At the a learned potential, on a structure that the potential relaxed and DFT didn't level, Hf9GaGe4 (I4/mcm) shows a V_MLIP (MLIP-relaxed geometry, not DFT-relaxed) of 19.23 Å³/atom, an E_f (MLIP energy and geometry, not DFT-relaxed) of -0.671 eV per atom and a ML-potential decomposition energy (negative if stable, structure relaxed by the potential and not by DFT) of 36 meV/atom.

According to r2SCAN, orthorhombic iron diarsenide (Pnnm, orthorhombic) has a net magnetization of 0.00 Bohr magnetons per atom.

According to r2SCAN, the (100) cubic Na2ZnF4 surface (Fd-3m, cubic) (remark: may be polar) has a surface formation energy of 1.41 J m⁻².

At the r2SCAN level, LuY4Co4Al3 (Cmcm) shows a net magnetization of 0.00 Bohr magnetons per atom.

According to r2SCAN+U+rVV10, NaCo3O6 (C2/m) has a theoretical band gap E_g of 1.71 eV.

According to r2SCAN, tetragonal HfZrAu2 (P4mm, tetragonal) has a net magnetization of 0.00 Bohr magnetons per atom.

According to HSE06, orthorhombic Ba3ZnO4 (Pmc21, orthorhombic) has a theoretical band gap E_g of 3.25 eV.

According to a search for surface states (r2SCAN), monoclinic Cu2Al2Te3Se (C2, monoclinic) (face: (1 0 1)) has a theoretical electronic gap of the surface of 0.87 eV.